DFT results

r2SCAN+rVV10 predicts that wurtzite GaN alloyed with Ca and Si at 12.5% and 12.5% of the cation sites, respectively (zero stress, single Ga36Ca6Si6N48 SQS, homogeneous polarization switching via the nonpolar h-BN-like phase) has a mean distance moved by the anions relative to the cations of 1.264 Å and a path-averaged dynamical charge of the anion of -3.00 e.